First-principles data

compound  symmetry  method  atomic volume [Å³ per atom]
tetragonal Li₃UF₆  P4mm  r²SCAN+U  12
LiMnBr4  I-4  r²SCAN+U  31
Sr2SiSe3S  P21  r²SCAN+rVV10  27
orthorhombic Cs₂BiH  Pnma  r²SCAN  44